DFT results

Within r2SCAN, Rb3HCl2 in P-3m1, no. 164 is found to have an electron effective mass of 0.48 m_e.
NH4At in P-43m, no. 215 was studied in r2SCAN, where its electron effective mass equals 0.23 m_e.